First-principles data

## 3-atom magnesium nucleus on the clean TiC(100) surface, lowest flat-lying form
r²SCAN+rVV10 results
minimum intra-cluster Mg-Mg bond length: 2.87 Å
shortest distance to a surface C atom: 2.16 Å
total Bader charge of the cluster: 1.93 e
cluster net spin magnetic moment from Hirshfeld analysis: 0.0 μ_B
E_adh, frozen free-cluster reference (positive = bound): 4.66 eV